DFT results

vacuum-separated HfO₂ (011) slab containing 8 cation planes and constructed from the non-centrosymmetric orthorhombic structure (space group Pca2_1), uncapped clean surfaces, c-axis polar by HSE06 on r²SCAN+rVV10 geometries (remark: not checked against measurements; it may have no barrier to the lower form; only metastable; the k-mesh can miss a band edge) => ionization energy at the positive polar face 4.99 eV, VBM depth below the vacuum level of the negative polar face 7.17 eV, E_vac − E_CBM at the positive polar face 1.54 eV, EA of the negatively polarized surface 3.73 eV, calculated band gap (counting any surface states) 3.4 eV